First-principles data

[r2SCAN-D4//ωB97X-D3(BJ)] gas-phase dissociation AlMe2(NiPr2) → AlMe2 + NiPr2 (remark: not checked against measurements): BDE(0 K) = 3.67 eV
[B2GP-PLYP-D3(BJ)//ωB97X-D3(BJ)] gas-phase dissociation GeH3(OiPr) → GeH2(OiPr) + H (remark: not checked against measurements): BDE(0 K) = 3.42 eV
[r2SCAN-D4//ωB97X-D3(BJ)] gas-phase dissociation Al(acac)2 → Al(acac) + acac, acac: acetylacetonato (remark: not checked against measurements): BDE(0 K) = 5.13 eV
[PBE0-D3(BJ)//ωB97X-D3(BJ)] the gas-phase dissociation BBr2(SH) → BBr2 + SH (remark: not checked against measurements): BDE(0 K) = 4.40 eV